{"formula": "GaN (gallium nitride)", "case": "Ga_i-Sc_Ga complex", "xc": "hybrid DFT (HSE06)", "remark": "Sc_Ga–Ga_i(+3) has rearranged away from the named sites; shallow levels aren't counted", "highest stable charge state q_max [e]": 3}